Simulation summary

At the r2SCAN level, In5Ir2Sr (011) [Immm] shows a surface energy σ of 0.84 J/m².
According to r²SCAN+rVV10, the (0001) surface of HgSbAs [R3m] has a surface energy σ of 0.23 J/m².
According to r2SCAN, ThHo2 (01-15) [R-3m] has a surface energy σ of 1.16 J/m².
According to r²SCAN+D4, C12N2Br2F8 (21-1) [P21/c] has a surface energy σ of 0.09 J/m².
At the r²SCAN+rVV10 level, CdPb3Se4 (100) [Pm-3m] shows a surface energy σ of 0.35 J/m².
At the r²SCAN+rVV10 level, Sn2HgMgP4 (100) [I-4] shows a surface energy σ of 0.80 J/m².
According to r2SCAN, calcium metavanadate (111) [C2/m] has a surface energy σ of 0.50 J/m².
According to r2SCAN, TiCr3Cu2S8 (01-12) [R-3m] has a surface energy σ of 0.70 J/m².
At the r²SCAN+rVV10 level, Cu2SiTe3 (13-3) [Cc] (remark: may be polar) shows a surface energy σ of 0.50 J/m².
At the r2SCAN level, Ga3K2 (213) [I4/mmm] shows a surface energy σ of 0.40 J/m².
At the r2SCAN level, V2SnO6 (10-12) [P-31m] shows a surface energy σ of 0.66 J/m².
At the r2SCAN level, Pt5Ni6 (1-12) [P1] shows a surface energy σ of 1.77 J/m².
According to r2SCAN, Zn4RbAs3 (102) [P4/mmm] has a surface energy σ of 0.34 J/m².
At the r2SCAN level, Fe3MnZr2 (01-15) [R-3m] shows a surface energy σ of 2.26 J/m².
At the r2SCAN level, HT-clinoenstatite magnesium metasilicate (010) shows a surface energy σ of 1.27 J/m².
According to r2SCAN, La2BaS4 (100) [I-42d] (another cut) (remark: perhaps lowered by a distortion) has a surface energy σ of 0.71 J/m².